{"formula": "hexagonal Mo2TaC3", "sg": "No. 187", "xc": "DFT (LDA)", "DOS near EF (about ±0.4 eV) [states/eV per atom]": 0.400}